With HSE06 (partly with r2SCAN force constants) + T-matrix and Boltzmann transport, we obtain for Sb substituting for Al (Sb$_{\mathrm{Al}}$) in wurtzite AlN (q = +2, defect density 1×10²⁰ cm⁻³, without phonon-carrier scattering, orientational average) (remark: the same calculation in r2SCAN missed its lab check on dopants that give free carriers; the defect's scattering is probably a little low) a reduction of the lattice thermal conductivity at 300 K of 63 % and an added thermal resistivity at 300 K of 4.9 m K/kW.
Calculations on an interstitial C atom (C$_{\mathrm{i}}$) in c-BN (charge state +1, 1 unpaired electron, free-carrier scattering neglected, defect concentration 1 × 10²⁰ cm⁻³) with HSE06 (partly with r2SCAN force constants) + T-matrix and Boltzmann transport (remark: the same calculation in r2SCAN missed its lab check on dopants that give free carriers; the defect's scattering is probably a little low; leaves out scattering by the defect's spin or reorientation; from a small supercell, whose images affect the defect strongly) yield a reduction of the lattice thermal conductivity at 300 K of 55 % and an added thermal resistivity at 300 K of 1.3 m K/kW.
With HSE06 (partly with r2SCAN force constants) + T-matrix and Boltzmann transport, we obtain for a Sc substitutional (Sc$_{\mathrm{C}}$) in cubic diamond (C) (1E20 defects/cc, defect charge -1, free-carrier scattering off) (remark: the same calculation in r2SCAN missed its lab check on dopants that give free carriers; may not be converged in the phonon mesh; from a small supercell, whose images affect the defect strongly) a reduction of the lattice thermal conductivity at 300 K of 81 % and an added thermal resistivity at 300 K of 1.6 m K/kW.
Calculations on O substituting for As (O$_{\mathrm{As}}$) in cubic AlAs (charge state -1, off-center O, free-carrier scattering neglected, defect concentration 1×10²⁰ cm⁻³) with HSE06 (partly with r2SCAN force constants) + T-matrix and Boltzmann transport (remark: the same calculation in r2SCAN missed its lab check on dopants that give free carriers; the defect's scattering is probably a little low) yield a reduction of the lattice thermal conductivity at 300 K of 70 % and an added thermal resistivity at 300 K of 24 m K/kW.
Calculations on C substituting for In (C$_{\mathrm{In}}$) in cubic InP (#216) (1E20 defects/cc, defect charge +1, free-carrier scattering off) with r2SCAN + T-matrix and Boltzmann transport (remark: this method missed its lab check on dopants that give free carriers; the defect's scattering is probably a little low) yield a reduction of the lattice thermal conductivity at 300 K of 61 % and an added thermal resistivity at 300 K of 25 m K/kW.
With PBEsol (partly with r2SCAN force constants) + T-matrix and Boltzmann transport, we obtain for Ca substituting for Si (Ca$_{\mathrm{Si}}$) in 4H-SiC (#186) (4H, Si(k) site, charge state +1, 3 unpaired electrons, free-carrier scattering neglected, defect concentration 1 × 10²⁰ cm⁻³, directionally averaged) (remark: the same calculation in r2SCAN missed its lab check on dopants that give free carriers; the defect's scattering is probably a little low; leaves out scattering by the defect's spin or reorientation; from a small supercell, whose images affect the defect strongly) a reduction of the lattice thermal conductivity at 300 K of 65 % and an added thermal resistivity at 300 K of 4.4 m K/kW.
With HSE06 (partly with r2SCAN force constants) + T-matrix and Boltzmann transport, we obtain for Ta substituting for B (Ta$_{\mathrm{B}}$) in cubic BP (neutral charge state, spin moment 2 μ$_{B}$, defect density 1×10²⁰ cm⁻³) (remark: the same calculation in r2SCAN missed its lab check; leaves out scattering by the defect's spin or reorientation; from a small supercell, whose images affect the defect strongly) a reduction of the lattice thermal conductivity at 300 K of 79 % and an added thermal resistivity at 300 K of 7.2 m K/kW.
With PBEsol (partly with r2SCAN force constants) + T-matrix and Boltzmann transport, we obtain for Nb substituting for Zn (Nb$_{\mathrm{Zn}}$) in ZnInGaO$_{4}$ (#160) (orientationally averaged, ordered configuration, 1×10²⁰ cm⁻³ defects in the +3 charge state, without scattering by free carriers) (remark: the same calculation in r2SCAN missed its lab check on dopants that give free carriers; the defect's scattering is probably a little low; the real, disordered material conducts heat much less well; probably a little high, from the phonon mesh) a reduction of the lattice thermal conductivity at 300 K of 27 % and an added thermal resistivity at 300 K of 16 m K/kW.
With r2SCAN + T-matrix and Boltzmann transport, we obtain for Ba substituting for Ga (Ba$_{\mathrm{Ga}}$) in alpha-GaN (q = -1, defect density 1×10²⁰ cm⁻³, without phonon-carrier scattering, orientational average) (remark: this method missed its lab check on dopants that give free carriers; the defect's scattering is probably a little low) a reduction of the lattice thermal conductivity at 300 K of 67 % and an added thermal resistivity at 300 K of 8.3 m K/kW.
With r2SCAN + T-matrix and Boltzmann transport, we obtain for Mg substituting for Si (Mg$_{\mathrm{Si}}$) in β-Si$_{3}$N$_{4}$ (defect conc. 1E20/cm³, zero charge, 2 unpaired e⁻, directional avg.) (remark: this method missed its lab check; leaves out scattering by the defect's spin or reorientation; this method makes the pure crystal's conductivity far too high; a defect's relative effect may be much too large; the force constants are rough; sensitive to a small gap between the defect's levels) a reduction of the lattice thermal conductivity at 300 K of 63 %.
With r2SCAN + T-matrix and Boltzmann transport, we obtain for an interstitial Fe atom (Fe$_{\mathrm{i}}$) in zinc-blende GaAs (#216) (defect density 1e20 cm-3, +1 charge state, 3 unpaired spins, electron-phonon scattering not included) (remark: this method missed its lab check on dopants that give free carriers; the defect's scattering is probably a little low; leaves out scattering by the defect's spin or reorientation) a reduction of the lattice thermal conductivity at 300 K of 45 % and an added thermal resistivity at 300 K of 19 m K/kW.
Calculations on Pd substituting for Al (Pd$_{\mathrm{Al}}$) in α-Al$_{2}$O$_{3}$ (q = +1, defect density 1×10²⁰ cm⁻³, without phonon-carrier scattering, orientational average) with PBEsol (partly with r2SCAN force constants) + T-matrix and Boltzmann transport (remark: the same calculation in r2SCAN missed its lab check on dopants that give free carriers; the defect's scattering is probably a little low) yield a reduction of the lattice thermal conductivity at 300 K of 21 % and an added thermal resistivity at 300 K of 7.1 m K/kW.
With r2SCAN + T-matrix and Boltzmann transport, we obtain for an interstitial C atom (C$_{\mathrm{i}}$) in diamond cubic Si (charge state +1, 1 unpaired electron, free-carrier scattering neglected, defect concentration 1 × 10²⁰ cm⁻³) (remark: this method missed its lab check on dopants that give free carriers; leaves out scattering by the defect's spin or reorientation) a reduction of the lattice thermal conductivity at 300 K of 52 % and an added thermal resistivity at 300 K of 6.7 m K/kW.
Calculations on Cr on Mg's site in MgO (Fm-3m) (charge +1, 3 unpaired electrons, no free-carrier scattering, 1e20 defects/cm³) with PBEsol (partly with r2SCAN force constants) + T-matrix and Boltzmann transport (remark: the same calculation in r2SCAN missed its lab check on dopants that give free carriers; the defect's scattering is probably a little low; leaves out scattering by the defect's spin or reorientation) yield a reduction of the lattice thermal conductivity at 300 K of 10 % and an added thermal resistivity at 300 K of 2.1 m K/kW.
Calculations on Co substituting for B (Co$_{\mathrm{B}}$) in cubic BAs (#216) (defect density 1e20 cm-3, -1 charge state, 3 unpaired spins, electron-phonon scattering not included) with HSE06 (partly with r2SCAN force constants) + T-matrix and Boltzmann transport (remark: the same calculation in r2SCAN missed its lab check on dopants that give free carriers; leaves out scattering by the defect's spin or reorientation; from a small supercell, whose images affect the defect strongly) yield a reduction of the lattice thermal conductivity at 300 K of 90 % and an added thermal resistivity at 300 K of 5.7 m K/kW.
With r2SCAN + T-matrix and Boltzmann transport, we obtain for a Bi substitutional (Bi$_{\mathrm{Ge}}$) in diamond-cubic Ge (#227) (1E20 defects/cc, defect charge +1, free-carrier scattering off) (remark: this method missed its lab check on dopants that give free carriers) a reduction of the lattice thermal conductivity at 300 K of 40 % and an added thermal resistivity at 300 K of 11 m K/kW.
Calculations on C substituting for O (C$_{\mathrm{O}}$) in bixbyite In$_{2}$O$_{3}$ (charge state +4, off-site C (interstitial–vacancy-like), free-carrier scattering neglected, defect concentration 1×10²⁰ cm⁻³) with r2SCAN + T-matrix and Boltzmann transport (remark: this method missed its lab check on dopants that give free carriers; the defect's scattering is probably a little low; the change in the bonds probably reaches beyond the atoms calculated; rough, as an atom is too loosely held to be harmonic) yield a reduction of the lattice thermal conductivity at 300 K of 36 % and an added thermal resistivity at 300 K of 42 m K/kW.
Calculations on Ga substituting for Sn (Ga$_{\mathrm{Sn}}$) in rutile SnO$_{2}$ (#136) (q = -1, defect density 1×10²⁰ cm⁻³, without phonon-carrier scattering, orientational average) with PBEsol (partly with r2SCAN force constants) + T-matrix and Boltzmann transport (remark: the same calculation in r2SCAN missed its lab check on dopants that give free carriers; the defect's scattering is probably a little low) yield a reduction of the lattice thermal conductivity at 300 K of 8.2 % and an added thermal resistivity at 300 K of 2.3 m K/kW.